First-principles data

1. CsNbCl6 (F-43m): DFT-LDA (remark: doubtful) orientationally averaged effective hole mass (harmonic average) 1.387 m₀